Simulation summary

MS2 predicts that Sc<sub>2</sub>SnTe [I-42d, No. 122] (remark: doubtful: it includes the strain energy of another functional's geometry) has a formation energy of -0.35 eV per atom. SevenNet-l3i5 (machine-learned potential) predicts that Si<sub>2</sub>SO<sub>3</sub> [Cc, No. 9] (P1-ordered, unlike-pair fraction 54%) has a formation energy of -2.19 eV per atom. r2SCAN meta-GGA gives Sc<sub>3</sub>NiZn<sub>2</sub> [P4/mmm, No. 123] a formation energy of -0.44 eV per atom. DFT (PBEsol) gives AgAlGeO<sub>4</sub> [C2, No. 5] a formation energy of -1.81 eV per atom. RPA@r2SCAN predicts that PdSi<sub>2</sub> [Pnnm, No. 58] has a formation energy of -0.17 eV per atom. BEEF-vdW predicts that NiIr<sub>2</sub>Se<sub>4</sub> [C2/m, No. 12] has a formation energy of -0.15 eV per atom. AM05 gives Ba2SrZr2SnO9 [P-3m1] (remark: doubtful: it includes the strain energy of another functional's geometry) a formation energy of -3.01 eV per atom. DFT (PBEsol) predicts that ordered Mg<sub>0.375</sub>Hg<sub>0.125</sub>Zn<sub>0.5</sub>Te [P3m1, No. 156] has a formation energy of -0.50 eV per atom.